Computed values

Formula	Symmetry	Case	Method	Remark	Result	observed
stishovite (silica)	-	(100) face, 4.2 Å thin film	DFT-r2SCAN	-	electron affinity χ 3.8 eV	SiO2 (amorphous): electron affinity 0.9 eV (298 K)
trigonal Ba₃HfTiMnO₉	P3m1, #156	-	AM05	-	maximum local spin moment 2.574 μ_B	-
tetragonal intermetallic Ti₃Cu	P4/mmm, #123	-	DFT (LDA)	-	mean density of states in a window of roughly ±0.2 eV centred on EF 0.916 states/eV per atom; average Fermi velocity 2.213 10⁵ m/s	-
(100)-oriented tetragonal intermetallic Ir₃Zn surface	I4/mmm, #139	5.7 Å thin film	DFT-PBEsol	-	work function φ 5.4 eV	-
(010)-oriented orthorhombic intermetallic Ca₇Pd₂Au₂ surface	Imm2, #44	22.9 Å thin film	DFT-PBEsol	-	mean density of states in a window of roughly ±0.2 eV centred on EF 0.540 states/eV per atom	-
(0001)-oriented trigonal titanium bismuth nitride Ti₆Bi₂N surface	P3̄m1, #164	4.8 Å thin film	DFT-HSE06	-	calculated VBM–CBM gap 0.0 eV	-
(101̄0)-oriented hexagonal titanium gallium arsenide Ti₆Ga₂As surface	P6̄2m, #189	18.1 Å thin film	AM05	-	work function φ 3.6 eV	-
tetragonal titanium platinum oxide Ti₃PtO	I4/mcm, #140	neutral missing oxygen atom (VO), relative to the pure elements, supercell of 40 atoms	DFT-r2SCAN	-	formation energy 5.9 eV	-
PdCu3N	Pm-3m	P substituting for N, 1 in 7	DFT-HSE06	doubtful: the k-points may have missed a band edge, or a crossing of bands	mean density of states in a window of roughly ±0.4 eV centred on EF 0.060 states/eV per atom	-
trigonal barium calcium sulfide Ba₂CaS₃	P3̄m1, #164	sodium-on-barium substitution (NaBa), on 1 of 8 sublattice sites	DFT-r2SCAN	-	energy of substitution 4.0 eV	-
tetragonal intermetallic Zr₄Nb₄Ni	I4/mmm, #139	-	DFT-HSE06	-	mean density of states in a window of roughly ±0.4 eV centred on EF 0.943 states/eV per atom	-
monoclinic SnGe₂Si₉	Cm, #8	gallium-on-tin substitution (GaSn), on 1 of 4 sublattice sites	DFT-PBEsol	doubtful: it relaxed to a cell whose proportions differ from the given one's by over 8%	energy of substitution -0.1 eV	-
Sc6Ge2PTe3	C2/m	-	DFT-r2SCAN	-	separation of the closest pair of atoms 2.686 Å	-
trigonal sodium silver cadmium selenide NaAgCdSe₂	P3m1, #156	-	DFT-r2SCAN	-	calculated VBM–CBM gap 0.3 eV	-
hexagonal intermetallic MnCuGa	P6̄m2, #187	-	DFT-PBEsol	-	cell volume per atom 13 Å³ per atom	-
orthorhombic Cu₂ZnGeS₂Te₂	Fmm2, #42	neutral zinc-on-germanium antisite (ZnGe), periodic cell with 32 atoms	DFT-PBEsol	-	mean density of states in a window of roughly ±0.4 eV centred on EF 0.268 states/eV per atom	-
Cr2B	I4/mcm	-	v2-sregTM	-	mean density of states in a window of roughly ±0.4 eV centred on EF 0.800 states/eV per atom	-
tetragonal intermetallic Ti₂ZnSn	P4/mmm, #123	lead-on-tin substitution (PbSn), on 1 of 8 sublattice sites	DFT-PBEsol	-	mean density of states in a window of roughly ±0.4 eV centred on EF 0.793 states/eV per atom	-
tetragonal intermetallic CaLa₂Zn₃	P4/mmm, #123	-	DFT-r2SCAN	-	mean density of states in a window of roughly ±0.4 eV centred on EF 0.767 states/eV per atom; Voigt–Reuss–Hill shear modulus 24.73 GPa; Young's modulus (Voigt–Reuss–Hill average) 62.23 GPa; elastic modulus C11 64.94 GPa; elastic modulus C12 35.26 GPa; elastic modulus C13 29.36 GPa	-
rhombohedral potassium iridium sulfide KIrS₂	R3̄m, #166	-	DFT-PBEsol	without LO-TO splitting	ω_max(Γ) 343 cm⁻¹	-
HfPt4Ni3	C2/m	-	r²SCAN+rVV10	doubtful	cell spin magnetic moment 11.12 μ_B	-
Ti2TaSn	P4/mmm	(110) surface, 9.6 Å film	DFT (LDA)	-	mean density of states in a window of roughly ±0.2 eV centred on EF 1.137 states/eV per atom	-
monoclinic In₄NP₂As	Pm, #6	neutral missing indium atom (VIn) (site 1 of 4), relative to the pure elements, supercell of 32 atoms	BLYP+D3(BJ)	doubtful: it includes the strain energy of another functional's geometry	formation energy 2.7 eV	-
Ir2In3	P-3m1	(0001) surface, 11.0 Å film	HISS	doubtful: it includes the strain energy of another functional's geometry	E_surf 1.2 J m⁻²	-